Simulation summary

r²SCAN+rVV10 predicts that cubic TaN (100)/Ca2SnO4 (111) has a shortest distance across of 1.92 Å and an interface dipole of 0.87 eV.

r²SCAN+rVV10 predicts that I4/mcm Ni2B(101) on P-3m1 La2O3(0001) has a shortest distance across of 1.95 Å and an interface dipole of 1.47 eV.